Calculations on a sheet of BiSbTe3 in R3m (2 layers) with HSE06@PBE yield a theoretical Eg of 0.7 eV. With MACE-MPA-0 (machine-learned potential), we obtain for HfTiO4 in C2/m a cell volume per atom of 13 Å3/atom. Calculations on Sb substituting for Te in WMoSe2Te2 in P-6m2 (12.5% Sb) with rev-vdW-DF2 yield a lattice parameter a of 3.389 Å, a c-axis lattice parameter of 13.67 Å, a mean dopant–neighbour distance over the 3 closest atoms of 2.796 Å and a ΔV_atom/V_atom of -0.828 %. With LAK, we obtain for ZrTiN2 in P3m1 a N(E) within ~0.4 eV of EF of 0.279 states/eV per atom. Calculations on a (100)-oriented laurionite-type HPbOBr surface (thickness t = 3.6 Å) with PBEsol yield a surface energy σ of 0.3 J/m^2. Calculations on a (0001)-oriented alpha-Ti surface in P6_3/mmc (thickness t = 4.6 Å) with PBEsol yield a N(E) within ~0.2 eV of EF of 1.976 states/eV per atom. Calculations on InScN2 in Pmmn with WC yield a conduction-band effective mass of 0.70 m₀. With CHGNet 0.3.0 (machine-learned potential), we obtain for the (010) surface of orthorhombic PtSi in Pnma (5.5 Å film) a surface energy σ of 0.8 J/m^2.